We ran r²SCAN+SOC on MnCoRb2S4 (space group Fddd, No. 70) and found that its MAE/V is 0.055 MJ/m³ and its magnetic anisotropy energy (MAE) is 0.035 meV per magnetic atom.